First-principles data

hybrid DFT (HSE06) predicts that Cs2PtCl4F2 (#139) has a calculated smallest direct band-gap energy Eg,dir of 3.20 eV, a calculated band gap including spin-orbit coupling of 3.13 eV and a calculated direct band gap with SOC of 3.13 eV.
r²SCAN+rVV10 shifted to the HSE06 gap predicts that Cs2ThCl4F2 (#12) has a refractive index in the long-wavelength limit of 1.66, a high-frequency relative permittivity of 2.75, a refractive index at 589 nm of 1.68, a Δn (long-wavelength limit) of 0.065, a double refraction for 589 nm light of 0.072 and an Abbe number of 48.